First-principles data

Formula; Space group; System; Method; Remark; Result
Au2CuAgIn4Te8; Amm2; -; PBEsol; -; volume 31.9 Å³/atom
Sn2SSe3; Cm; 2D sheet, 1-layer slab; r²SCAN+D3(BJ); doubtful; electron affinity 5.18 eV
Sr2Mn2SnO8(110) slab; C2/m; 10.4 Å slab; r²SCAN; -; largest spin moment on one atom 2.622 μB
Pd4AuCu(110) slab; P4/mmm; 11.7 Å slab; r²SCAN; -; "mean distance to the nearest neighbour 2.674 Å; distance between the film's outermost nuclei 10.03 Å; shortest distance between two atoms 2.548 Å"
FeNi6; I4/mmm; -; PBEsol; -; "elastic constant C13 178.8 GPa; elastic constant C33 322.9 GPa; elastic constant C44 147.5 GPa; largest spin moment on one atom 2.553 μB; Poisson's ratio (Hill average) 0.293; longitudinal speed of sound in a polycrystal 6.282 km/s"
HgZn3Se2Te2; P3m1; In substituting for Zn (next to 4 Se), 1 in 12; HSE06; doubtful: a missing or small moment may come from starting with too little spin, or none; "net spin moment of the cell 0.000 μB; largest spin moment on one atom 0.000 μB"
Ag2ZnAlTe4; C2; -; r²SCAN+D4; -; density of states within about 0.4 eV of the Fermi level 0.508 states/eV per atom
Nb2V3Al; P63/mmc; (10-10) surface, 12.7 Å film; r²SCAN+rVV10; -; work function 4.16 eV
Ga2SSe2; I41md; neutral Se vacancy, 30-atom cell, from the pure elements; PET-MAD-S 1.6 (machine-learned potential); -; formation energy 2.20 eV
Hf2Zr2MoC5; R3m; Mo_Zr (q = 0) center (site 2 of 2), 30-atom cell, chemical potentials of the pure elements; PBEsol; -; formation energy 1.86 eV
orthorhombic cesium lead chloride; Pnma; Al_Pb center, with 25% aluminum; r²SCAN; doubtful; "net spin moment of the cell 0.333 μB; largest spin moment on one atom 0.060 μB"
TaW7; Pm-3; Mn_W center (14-fold site), with 1.79% manganese; HSE06; doubtful; density of states within about 0.4 eV of the Fermi level 0.391 states/eV per atom